* Bi2ScInO6 in No. 146: r²SCAN net magnetic moment 0.00 μB per atom
* Cs2ZrI6 in No. 186: r2SCAN+rVV10 net magnetic moment 0.00 μB per atom
* SbS3F5 in No. 5: r²SCAN net magnetic moment 0.00 μB per atom
* RbK3Nb3SbO12 in R3m: r²SCAN net magnetic moment 0.00 μB per atom
* ZrB6 in No. 221: r²SCAN net magnetic moment 0.00 μB per atom
* Cd6Se5Br2 in No. 119: r2SCAN+D4 net magnetic moment 0.00 μB per atom
* MgHf2S4 in No. 10: r²SCAN net magnetic moment 0.00 μB per atom
* LiReO4 in No. 88: r²SCAN net magnetic moment 0.00 μB per atom